Simulation summary

At the r2SCAN + spin-orbit coupling level, ScCrRh4Ga2 (P4/mmm) shows an orbital magnetic moment of chromium with spins along the a axis of 0.015 μ_B and a μ_orb of Cr (spins ∥ c) of 0.021 μ_B.
At the r²SCAN level, FeNiIr2 (#139) shows a quadrupole asymmetry parameter for nickel of 0.18.
According to r²SCAN, Ca3Si9B36C (#160) has an effective mass of the electron polaron of 0.69 mₑ.
At the r²SCAN level, La4RhPtAu2 (#10) shows a platinum electric field gradient (V_zz) of -7.05 ×10²¹ V/m² and a quadrupole asymmetry parameter for platinum of 0.06.
At the r2SCAN+U level, CoSeO4·H2O (C2/c) (at 300 K) shows a lattice contribution to the thermal conductivity of 3.9 W/(m·K), an isotopically pure lattice thermal conductivity of 3.9 W/(m·K), a lattice thermal conductivity including grain-boundary scattering (100 nm grains) of 3.0 W/(m·K), a phonon thermal diffusivity of 1.6 mm²/s and a heat-capacity-weighted anharmonic phonon linewidth as a percentage of frequency of 2.4.
According to r²SCAN, TaW (#12) has a position of the lowest plasmon resonance of 22.76 eV.
At the r2SCAN + spin-orbit coupling level, NaGeVSe3 (#11) shows an orbital moment of V with magnetisation in the [0.09 0 1] direction of -0.016 μ_B.
According to r²SCAN, NaNpS2 (#166) has a site-projected magnetic moment of Np of 3.65 μ_B and a site-projected magnetic moment of S of -0.03 μ_B.